Computed values

Crystal & Symmetry & Theory & Result \\
\hline
Rb2LiCu3F12 & R-3m & HSE06 & calculated minimum direct energy gap 3.04 eV \\
orthorhombic CsBeCrSe₃ & No. 63 & HSE06 & calculated minimum direct energy gap 1.74 eV \\
trigonal NaFeAlH₆ & No. 149 & HSE06 & calculated minimum direct energy gap 3.51 eV; calculated Eg (with SOC) 3.46 eV \\
cubic K₂LiVCl₆ & No. 225 & HSE06 & calculated minimum direct energy gap 2.99 eV \\